DFT results

1. rutile titania, Ir atom occupying a Ti lattice site (Ir_Ti), charge +3, spin 1, about D2h symmetry, nucleus: Ir with 6 O at 1.88 to 1.89 Å, part of the defect and with the most spin: DD-PBE0 on HSE06 geometries (remark: transition-metal guests' couplings missed their lab check; the ground state is unsure; much of the isotropic part may be the PAW potential's error; the PAW potential made test molecules' isotropic parts too large; the orbital term is left out, and may be large; the isotropic part lacks core polarization) isotropic hyperfine constant a_iso of iridium-193 -66.7 MHz